Computed values

rev-vdW-DF2//r2SCAN+rVV10 gives the reaction Hf(NMe2)3* + F* → Hf vacancy + HfF(NMe2)3(g) at a top Hf atom (originally bonded to 6 F; already out on the surface, 6.3 Å from its lattice site) on fluorinated m-HfO<sub>2</sub>(-111) with 18.3 F/nm² (1.31 nm² cell of a rebuilt version of the surface) (remark: not checked against measurements; the last uptake includes an O atom's return to its site; the surface has many rebuilt forms, and lower ones may exist; the surface is metastable, as it has a lower form) an energy required for desorption of the etch product of 2.28 eV.
rev-vdW-DF2//r2SCAN+rVV10 gives the reaction Ga(OCH3)* + 2 F* → Ga vacancy + GaF2(OCH3)(g) at a top Ga atom (originally bonded to 6 F) on GaF<sub>3</sub> (01-12) facet at its site of sixfold coordination (cell area 2.01 nm²) (remark: not checked against measurements; a state may be metastable) an energy required for desorption of the etch product of 4.07 eV.
RPBE//r2SCAN+rVV10 predicts that the reaction HfH4* → Hf vacancy + HfH4(g) at a top Hf atom (originally bonded to 6 F) on HfF<sub>4</sub> (-111) (cell area 1.78 nm²) (remark: not checked against measurements) has an energy required for desorption of the etch product of 2.59 eV.
RPBE//r2SCAN+rVV10 gives the reaction AlI2* + F* → Al vacancy + AlFI2(g) at a top Al atom (originally bonded to 5 F) on α-phase AlF<sub>3</sub>(11-20) (cell area 1.39 nm²) (remark: not checked against measurements; a state may be metastable) an energy required for desorption of the etch product of 0.97 eV.
ωB97M-V//r2SCAN+rVV10 gives the reaction Zr(acnac)3* + F* → ZrF(acnac)3(g) (acnac = 4-iminopent-2-en-2-olate) at the added Zr atom (originally bonded to 6 F) on β-ZrF4(100) with one added ZrF4 unit (1.54 nm² cell) (remark: not checked against measurements; a state may be metastable) an energy required for desorption of the etch product of 3.57 eV.
HSE06-D3(BJ)//r2SCAN+rVV10 predicts that the reaction La(CF3COO)2* + Cl* → La vacancy + LaCl(CF3COO)2(g) at a top La atom (originally bonded to 8 Cl) on LaCl<sub>3</sub> (10-10) (cell area 1.96 nm²) (remark: not checked against measurements) has an energy required for desorption of the etch product of 5.11 eV.